Sc5PtAg4 (P4/mmm) by optB86b-vdW → theoretical E_gap 0.0 eV
Al3Mg2Rh (R-3m), under 20 GPa pressure by WC → DOS within ~0.2 eV of EF 0.296 states/eV per atom
MoNbW3 (Fmm2), under 8 GPa pressure by LDA → DOS within ~0.2 eV of EF 0.451 states/eV per atom
cubic perovskite BaNbO3, under 2 GPa pressure by PET-OMAD-S (machine-learned potential) → modulus of rigidity (Hill average) 93.50 GPa, polycrystalline Young's modulus (Hill) 240.2 GPa, elastic stiffness constant C11 351.8 GPa, elastic stiffness constant C12 102.6 GPa, elastic stiffness constant C44 77.05 GPa, Poisson's ratio (Hill) 0.284